DFT results

We ran MS1 on the (100) facet of AgPbSeF (P4/nmm, tetragonal) (12.3 Å film) and found that its IP is 4.82 eV.
When the (112̄0) facet of RbLi₂InCl₆ (R3̄, rhombohedral) (6.4 Å film) is calculated with vdW-DF-C09, the IP is 7.01 eV.
When the (100) surface of BiInSe3 (Pnma) (9.8 Å film) is calculated with PBEsol+D3(BJ), the IP is 5.79 eV.
We ran DFT (PBEsol) on the (010) facet of AgHg₂InS₄ (Cm, monoclinic) (10.3 Å film) and found that its IP is 5.59 eV.
We ran rVV10 on an atomically thin sheet of ordered Sb₂S₁.₅Te₁.₅ (P2/m, monoclinic) (2 layers) and found that its IP is 5.21 eV.
We ran LAK on the (001) surface of wolframite-type MgWO4 (P2/c) (7.4 Å film) and found that its IP is 7.28 eV.
When the (11-20) surface of NaCd4As3 (R-3m) (4.4 Å film) is calculated with SOGGA, the IP is 4.41 eV.
We ran HISS on the (11-20) surface of Ba4SSe3 (R-3m) (6.9 Å film) and found that its IP is 4.23 eV.
We ran rev-vdW-DF2 on an atomically thin sheet of ordered W₀.₇₅Mo₀.₂₅S₁.₇₅Se₀.₂₅ (Pm, monoclinic) (1 layer) (remark: doubtful) and found that its IP is 5.77 eV.
We ran HSE06 hybrid DFT on the (010) facet of calcium metaniobate (C2/m, monoclinic) (3.8 Å film) and found that its IP is 8.24 eV.
We ran HSE12s on the (010) facet of In₂GaP₂Sb (Cm, monoclinic) (6.3 Å film) and found that its IP is 5.37 eV.
We ran BEEF-vdW on an atomically thin sheet of SrGe₂P₂ (R3̄m, rhombohedral) (2 layers) and found that its IP is 4.35 eV.